trigonal Ga10Mg3As12 in P3m1 by r²SCAN → density 4.83 g/cm³, cohesion energy 3.20 eV atom⁻¹
trigonal Y2O2S by r²SCAN → density 4.89 g/cm³, energy relative to competing phases -105 meV per atom, cohesion energy 6.89 eV atom⁻¹ [lab value: density 4.86 g/cm³ (trigonal, 293 K)]
orthorhombic Ir2Tl2O7 in Imma by r²SCAN → density 11.14 g/cm³, energy relative to competing phases 24 meV per atom, cohesion energy 4.38 eV atom⁻¹, DOS(E_F) 0.28 per eV per atom
(H3O)3Cd3(HCl)3I6ClF2 in Cm by r²SCAN+rVV10 → density 3.80 g/cm³, cohesion energy 2.81 eV atom⁻¹
tetragonal ZnAs2O4 in P4/mnc by r²SCAN+rVV10 → density 4.31 g/cm³, energy relative to competing phases 104 meV per atom, cohesion energy 4.05 eV atom⁻¹ [lab value: ZnAs2O4 (leiteite, P21/c): density 4.62 g/cm³ (single crystal)]
monoclinic TlAg6Sc5Se12O48 in C2/m by r²SCAN → density 4.36 g/cm³, energy relative to competing phases 11 meV per atom, cohesion energy 4.04 eV atom⁻¹
cubic ordered In0.25Ga0.75Sb in P-43m by r²SCAN+rVV10 → density 5.62 g/cm³, energy relative to competing phases 14 meV per atom, cohesion energy 3.06 eV atom⁻¹
LaIrGa in Pnma by r²SCAN → density 10.65 g/cm³, energy relative to competing phases -10 meV per atom, cohesion energy 5.48 eV atom⁻¹, DOS(E_F) 0.63 per eV per atom
triclinic Co8Ge13Te11 in P1 by r²SCAN → density 7.12 g/cm³, energy relative to competing phases 28 meV per atom, cohesion energy 3.64 eV atom⁻¹
monoclinic TiS3 in P21/m by r²SCAN+rVV10 → density 3.22 g/cm³, energy relative to competing phases -25 meV per atom, cohesion energy 4.70 eV atom⁻¹ [lab value: density 3.22 g/cm³ (pycnometry)]
orthorhombic LaCa5Ge3 in Imm2 by r²SCAN → density 3.31 g/cm³, energy relative to competing phases 34 meV per atom, cohesion energy 3.59 eV atom⁻¹, DOS(E_F) 0.49 per eV per atom
monoclinic Sn4MnCd3Ag8Te12SeS3 in Pm by r²SCAN+rVV10 → density 5.80 g/cm³, energy relative to competing phases 68 meV per atom, cohesion energy 3.03 eV atom⁻¹
MgTe in P63/mmc by r²SCAN+rVV10 → density 4.85 g/cm³, cohesion energy 3.16 eV atom⁻¹ [lab value: MgTe (phase not stated): cohesive energy 571 kJ/mol (heats of formation); MgTe (wurtzite, P63mc): density 3.85 g/cm³]
rhombohedral Mo2ZnCu2O8 in R3 by r²SCAN → density 4.49 g/cm³, cohesion energy 4.94 eV atom⁻¹
cubic In3La in Pm-3m by MS2 → density 7.65 g/cm³, DOS(E_F) 0.58 per eV per atom
triclinic Zn3Si5N8 in P1 by r²SCAN → density 4.44 g/cm³, energy relative to competing phases 282 meV per atom, cohesion energy 4.89 eV atom⁻¹